the aqueous cleavage of the Si-O bond of Si(OH)3-OSiH3 (a cluster model of SiO2) by water (helped by NH4⁺), 3 further explicit waters, etchant at 1 mol/L, associative path
functional: ωB97M-V/C-PCM//B3LYP-D4
remark: this method missed its lab check
Gibbs free energy of activation ΔG‡ at 25 °C for the greatest climb from the reactants or any previously reached minimum: 97.0 kJ mol⁻¹
log₁₀(k_TST/s⁻¹) per bond (25 °C, [etchant] = 1 M): -4.2

zinc-blende GaAs in F-43m, vacancy of As next to interstitial H, charge 0
functional: r2SCAN
remark: such values missed their lab check; one k-point can split like atoms by about 0.3 eV
initial-state As 3d core-level binding energy shift relative to the pristine crystal for an atom 4.5 Å from the defect center: -0.13 eV

hydroxylated monoclinic HfO2(-111), with 2.3 terminal OH and 2.3 bridging OH per nm², surface Hf atom (bonded to 6 O, and to O of the adsorbate; 1.8 Å below the adsorbate-free surface's top heavy atom) beside the adsorbed product of the step (O)2Hf(C5H5)(NMe2)* + H2O → (O)2Hf(C5H5)(OH)* + HNMe2 (earlier: HfCp(NMe2)3 binds at O-H and loses NMe2 as HNMe2, then the grafted group loses NMe2 as HNMe2 to another O-H), coverage 0.76 per nm²
functional: r²SCAN+rVV10
remark: the product may have lower forms
minimum bond distance r_min(Hf–O): 2.08 angstrom
longest Hf–O bond: 2.35 angstrom
substrate–adsorbate bond distance d(Hf–O): 2.16 angstrom

gas-phase reaction TaI5 → TaI4 + I
functional: ωB97M-V//PBE0-D3(BJ)
remark: not checked against measurements; unsure, as CCSD(T) disagrees
ΔH_rxn at 298 K: 150.9 kJ mol⁻¹

zinc blende ZnO with Mg on 50% of the cation sites, stress-free, one quasi-random Zn24Mg24O48 cell
functional: PBEsol
remark: not checked against measurements
cell length a: 4.557 angstrom

CH3N(C)CH2CNCH adsorbed on the Co (0001) facet
functional: rev-vdW-DF2
Bader charge on the adsorbate (net): -1.04 e
work function change upon adsorption at one adsorbate per 0.85 nm²: -1.12 eV
highest harmonic vibrational frequency of the adsorbate: 3033 cm-1

gas-phase dissociative ionization e⁻ + GaH2(NEt2) → GaH2⁺ + NEt2 + 2 e⁻
functional: ωB97M-V//ωB97X-D3(BJ)
remark: not checked against measurements
0 K thermochemical limit for the reaction: 10.31 eV

amorphous In-Ga-Zn oxide (In:Ga:Zn = 5:1:3), Ga atom (bonded to 4 O at 1.84 to 1.87 Å), defect-free, quenched sample 4
functional: r²SCAN with semicore states
remark: such values missed their lab check; a learned potential made the glass
nuclear quadrupole coupling constant C_Q of ⁷¹Ga: -12.0 MHz

gaseous Hf(OMe)4(PH3)
functional: PBE0-D3(BJ)
permanent dipole moment: 1.61 D
HOMO eigenvalue: -7.29 eV
calculated energy difference between the LUMO and the HOMO: 6.90 eV
vibrational zero-point energy: 500.3 kJ mol⁻¹
standard entropy S° at 298 K: 627 J/(mol K)
harmonic IR peak position of the most intense band: 1225 cm-1

gas-phase reaction TiCl3(OAc) → TiCl3 + OAc
functional: a collision-limit estimate on r²SCAN-D4//PBE0-D3(BJ)
remark: not checked against measurements
upper limit of log10 k∞ (k∞ in s⁻¹) at 200 °C: -23.8
upper limit of log10 k∞ (k∞ in s⁻¹) at 300 °C: -16.3
upper limit of log10 k∞ (k∞ in s⁻¹) at 400 °C: -11.1

a-Al2O3 (7.2 OH/nm²), bis(ethylbenzene)molybdenum adsorbed on a full inhibitor layer of (dimethylamino)trimethylsilane (bound by SiMe3(NMe2) + H* → SiC3H9* + C2H7N; 2.7 per nm²), surface cell area 1.11 nm²
functional: transition-state theory on r²SCAN+rVV10
remark: not checked against measurements; crowded by its periodic images; one patch of a glass that a learned potential made; the slab has a lower form; with estimated vibrations
Arrhenius activation energy Ea,des for desorption of the intact molecule, T = 250 °C: 0.72 eV
log10 of the pre-exponential factor for molecular desorption in s⁻¹ at 250 °C: 18.4
log10 of the rate coefficient for molecular desorption in s⁻¹ at 150 °C: 9.8
log10 of the rate coefficient for molecular desorption in s⁻¹ at 250 °C: 11.5
log10 of the rate coefficient for molecular desorption in s⁻¹ at 350 °C: 12.6

polar orthorhombic (Pca21) HfO2 with Co on 9.38% of the cation sites and compensating vacancies on 4.69% of the O sites, stress-free, one quasi-random Hf29Co3O61 cell, uniform polarization reversal through the tetragonal structure
functional: r²SCAN+rVV10
remark: this method missed its lab check; real films switch at far lower fields
intrinsic coercive field for forward switching, from the steepest slope of the energy path: 7.9 MV/cm
Ec (intrinsic, max. path slope, backward): 5.3 MV/cm

gas-phase reaction SnF2 → SnF + F
functional: a collision-limit estimate on ωB97M(2)//PBE0-D3(BJ)
remark: not checked against measurements; spin-orbit coupling is treated only roughly
upper limit of log10 k∞ (k∞ in s⁻¹) at 200 °C: -39.9
upper limit of log10 k∞ (k∞ in s⁻¹) at 300 °C: -30.1
upper limit of log10 k∞ (k∞ in s⁻¹) at 400 °C: -23.3

outward migration of B at the Si-terminated (111) face of C54-phase TiSi2, axes a < b < c, 1.5 B atoms/nm², from its most stable site up to 2.15 Å deep to that on the surface
functional: r²SCAN+rVV10 on rescaled rev-vdW-DF2 geometries
remark: not checked against measurements; the clean surface is partly reconstructed
overall electronic energy barrier (w/o ZPVE): 0.83 eV

Al in No. 225, S_Al at the (111) intrinsic stacking fault, vs. its position in the bulk host
functional: PBEsol on rescaled r²SCAN geometries (VASP)
remark: not checked against measurements; a lower structure may be missing
E_site at d = 1.2 Å from the fault center (hexagonal layer): -0.237 eV
site energy at 3.5 Å from the fault center (cubic stacking): -0.048 eV

amorphous phase of In-Ga-Zn-O with 1:1:4 cation stoichiometry, Zn atom (with a share of the trapped electrons; neighbours O at 1.98, 2.03 and 2.03 Å; nearest metal Zn at 2.52 Å; 1.76 Å from the defect) at an O vacancy (charge 0; the missing O was bonded to 4 Zn; nearest metals Zn at 1.5 Å, Zn at 1.8 Å, Zn at 1.9 Å, Zn at 3.2 Å and Zn at 3.3 Å)
functional: LAK ΔSCF on r²SCAN geometries
remark: not checked against measurements; a learned potential made the glass
ΔEB(Zn 2p) with respect to the pristine-film Zn average: -0.11 eV

Si(100)-(2×1) with coadsorbed OH and H (one pair per dimer, all OH along one edge of the dimer row), band of the symmetric C-H stretch of CH3 bonded to N (3 modes per cell) at the reacting site after the step O-H* + Hf(NEtMe)4 → O-Hf(NEtMe)3* + HNEtMe, 1.2 nm² surface cell
functional: r²SCAN+rVV10
remark: the product may have lower forms
harmonic wave number of the lowest-energy mode in the band: 2932 cm-1
highest harmonic frequency in the band: 2951 cm-1
harmonic vibrational frequency for an electric field normal to the surface: 2944 cm-1
harmonic vibrational frequency (E ∥ surface): 2939 cm-1

gas-phase dissociative ionization e⁻ + SnMe3(vinyl) → SnMe2(vinyl) + CH3⁺ + 2 e⁻
functional: CCSD(T)//ωB97X-D3(BJ)
remark: not checked against measurements
0 K thermochemical limit for the reaction: 12.79 eV

gaseous Ag(acnac), acnac: 4-methylamino-3-penten-2-onato
functional: PBE0-D3(BJ)
d(Ag-N), centre to ligand: 2.136 angstrom
d(Ag-O), centre to ligand: 2.163 angstrom
intrinsic atomic orbital (IAO) charge of the central Ag atom: 0.69 e
q_Bader(Ag), central atom: 0.61 e

the 180° domain wall on (010) in polar orthorhombic (Pca21) ZrO2, with the tetragonal pattern kept and the polar layers shifted by half a cell, strained across the polar axis by 0% along a and -3% along b
functional: HSE06 on r²SCAN+rVV10 geometries
remark: not checked against measurements
domain wall energy density: 310.6 mJ/m²
areal energy barrier for the whole domain wall to move by one step, oxygen not leaving its cation tetrahedron: 67.4 mJ/m²

dipolar dissociation (DD) channel e⁻ + SeCl(NH2) → Cl⁻ + [Se(NH2)]⁺ + e⁻ (gas phase)
functional: PBE0-D3(BJ)//ωB97X-D3(BJ)
remark: not checked against measurements
0 K thermochemical limit for the reaction: 7.67 eV

a-TiO2 (4.1 OH/nm²), reaction C4H12NOSi* + H2 → C4H13NOSi + H* at a full inhibitor layer of bis(dimethylamino)dimethylsilane (bound by SiMe2(NMe2)2 + H* → SiC4H12N* + C2H7N; 2.0 per nm²), surface cell area 1.46 nm²
functional: r²SCAN+rVV10
remark: one patch of a glass that a learned potential made
Bader charge of the reacting Ti atom at the transition state: 2.26 e
Bader charge of the reacting O atom at the transition state: -1.44 e
Bader charge of the reacting N atom at the transition state: -1.49 e

amorphous In-Ga-Zn oxide (In:Ga:Zn = 10:1:1), O atom (neighbours In at 2.11 Å (which has 6 O), In at 2.13 Å (4 O), In at 2.18 Å (6 O), In at 2.26 Å (5 O); 2.7 Å from the defect) at an O vacancy holding two H (charge 0; as two H on metals; the missing O was bonded to 4 In; nearest metals In at 2.1 Å, In at 2.2 Å, In at 2.3 Å, In at 2.3 Å and In at 3.4 Å)
functional: r2SCAN
remark: not checked against measurements; a learned potential made the glass; with the core hole its sign may differ
initial-state O 1s core-level binding energy shift relative to the O average in the defect-free film: 0.17 eV
O 1s BE shift (initial state only, same atom, defective minus pristine): 0.32 eV

a-SiO2 (4.1 OH/nm²), etch step (*O)2Si(OH)2 + H2O(g) + H2O(g) → (*O)Si(OH)3 + *OH + H2O(g) (H2O breaking the Si-O back bond, with a second H2O as the proton's relay; once the site has reacted with 1 H2O), initial d(Si-O) = 1.62, 1.63, 1.63, 1.64 Å at the reacting Si, 1.63 Å bond broken, cell area 1.45 nm²
functional: HSE06-D3(BJ)//r²SCAN+rVV10
remark: not checked against measurements; one patch of a glass that a learned potential made; one site of one small amorphous model; the surface is metastable, as it has a lower form
combined adsorption energy E_ads of both molecules in the pre-reaction complex (negative if favourable): -1.35 eV
reaction energy from separated reactants to separated products: -0.41 eV
rxn energy (sep. reactants → sep. products, best site found): -0.57 eV
ΔE (separated reactants → adsorbed products): -0.94 eV
E_des of the gaseous product: 0.54 eV

Hf0.5Zr0.5O2:Y,Gd (P21/c monoclinic), Y on 3.12% and Gd on 3.12% of cation sites, compensating vacancies on 1.56% of O sites, fully relaxed Hf15Zr15YGdO63 supercell, one special quasi-random structure
functional: HSE06
remark: not checked against measurements
min(apc, bpc, cpc): 5.173 angstrom
bpc (apc ≤ bpc ≤ cpc): 5.197 angstrom
max(apc, bpc, cpc): 5.336 angstrom

adsorbed SiF2CH3 on Si-terminated CoSi2(111)
functional: rev-vdW-DF2
remark: this method missed its lab check
formation energy w.r.t. CH4(g) + SiH4(g) + HF(g) + H2(g): -3.20 eV

formation of surface-bound methylcyclopentadienyl and SiI3 from adsorbed cyclo[C(CH3)(SiI3)CHCHCHCH] on the Si termination of PtSi(011) (lattice constants b < a < c)
functional: RPBE//rev-vdW-DF2
activation energy from the adsorbed reactant: 0.84 eV
ETS − E(gas-phase reactant): 0.48 eV

the Si vacancy on Si-terminated C49 ZrSi2(130), ideal cut, lowest-energy termination
functional: r2SCAN
remark: not checked against measurements; this ideal face wouldn't be stable in equilibrium
effective formation energy with chemical potentials set by the stoichiometric bulk crystal at 300 °C: -0.14 eV

OH-terminated β-Ga2O3(010) (5.8 terminal and 5.8 bridging groups per nm²) with 1.5 HF adsorbed per nm², reaction HF(g) → HF(surface, split or whole), 1.37 nm² supercell
functional: HSE06//r²SCAN+rVV10
remark: not checked against measurements
mean energy change of the reaction on going from zero to this coverage: -1.12 eV
mean reaction energy between 0.7 nm⁻² and this coverage: -1.11 eV

wurtzite ZnO in P63mc, Mg on Zn's site next to interstitial Li, charge +1, atom: Mg with 4 O at 1.96 to 2.00 Å, part of the defect
functional: r²SCAN ΔSCF
remark: such values missed their lab check, which had only other elements; the frozen core may make Mg's shifts 10 to 20% too large
Mg 2p core-level shift with respect to Mg_Zn in the 0 charge state: 0.53 eV
initial-state term of ΔEB(Mg 2p) (reference: Mg on the Zn site, defect charge 0): 0.51 eV
final-state contribution to the Mg 2p core-level shift relative to Mg on the Zn site in charge state 0: 0.02 eV

the reaction CHCHCHCHCHCHO* → CHCHCHCHCHCO* + H* on Rh(111)
functional: rev-vdW-DF2
remark: not checked against measurements
reaction energy E_rxn, non-interacting separate adsorbates: -0.35 eV

gaseous GaFI2, name: fluorodiiodogallium
functional: ωB97X-D3(BJ)
Hirshfeld charge q(Ga): 0.46 e
Hirshfeld charge q(F): -0.30 e
Hirshfeld (stockholder) charge of each I atom: -0.08 e